According to DFT-r2SCAN, monoclinic thallium hexafluoroaluminate (C2/m, no. 12) has a D_calc of 7.28 g/cm3, an energy above the convex hull of competing phases of -18 meV atom⁻¹ and a cohesive energy of 4.24 eV/atom.

At the r²SCAN+rVV10 level, tetragonal CaHgF₄ (I4₁/amd, no. 141) shows a D_calc of 6.41 g/cm3, an energy above the convex hull of competing phases of 2 meV atom⁻¹ and a cohesive energy of 4.05 eV/atom.

According to DFT-PBE, tetragonal GdRh₂Si₂ (I4/mmm, no. 139) has a D_calc of 8.35 g/cm3, an energy above the convex hull of competing phases of -88 meV atom⁻¹, a cohesive energy of 5.96 eV/atom and a Fermi-level density of states of 0.35 per eV per atom.

According to DFT (LDA), hexagonal MnNiP (P6̄2m, no. 189) has a D_calc of 7.54 g/cm3 and a Fermi-level density of states of 0.89 per eV per atom.